Simulation summary

Task: estimate the r²SCAN result for the (11$\bar{2}$1) face of HoCuIn (space group P$\bar{6}$2m) (CuIn termination above Ho).
Answer: work function 4.12 eV

Q: What does HSE give for interstitial Te in Zn5Te4S (space group Imm2)?
A: The transition level above valence band (+1/0) is 0.01 eV and the transition level below conduction band (+1/0) is 1.96 eV.

Q: What does r²SCAN give for the (100) face of TmNiGa$_4$ (space group Cmcm) (TmNiGa$_4$ termination above TmNiGa$_4$)?
A: The tensile surface stress averaged over directions is 2.5 N/m.

Task: estimate the r²SCAN result for the (100) face of Co$_2$Ir (space group Cm) (a half-occupied layer of Ir termination above Co).
Answer: work function 4.50 eV

Q: What does r2SCAN+rVV10 on a learned potential's paths give for interstitial Al (Al$_{\mathrm{i}}$) diffusion in ordered AlSb$_{0.5}$As$_{0.5}$ (space group P$\bar{4}$m2) (ion charge: 3, path: the easiest that leads in all three directions)?
A: The migration barrier in all three directions is 1.13 eV.

Q: What does HSE give for Vac$_{\mathrm{O}}$ in Bi$_3$(TeO$_6$)(BO$_3$) (space group P6$_3$) (on the 6c site with fractional coordinates (0.21, 0.75, 0.34)) (remark: further charges may be stable)?
A: The transition level above valence band (+2/0) is 1.68 eV and the transition level below conduction band (+2/0) is 2.35 eV.

Q: What does HSE give for F$_{\mathrm{O}}$ in cristobalite-like BPO$_4$?
A: The transition level above valence band (+1/-1) is 5.43 eV and the transition level below conduction band (+1/-1) is 4.08 eV.

Q: What does r²SCAN give for the (0001) face of Rh$_5$B$_4$ (space group P6$_3$/mmc) (Rh termination above B)?
A: The tensile surface stress averaged over directions is 3.7 N/m.